At the DFT-r2SCAN level, FeNiCu2 (P4mm) shows a Fe magnetic moment of 2.96 μ_B and a Ni magnetic moment of 0.66 μ_B.
At the DFT-r2SCAN level, La2Rh4In3 (Cmce) shows a 5s-projected electron count per In site in the occupied bands of 1.1, a centroid of the occupied In 5s PDOS (E_F = 0) of -6.13 eV, a 5p-projected electron count per In site in the occupied bands of 2.0 and a centroid of the occupied In 5p PDOS (E_F = 0) of -2.83 eV.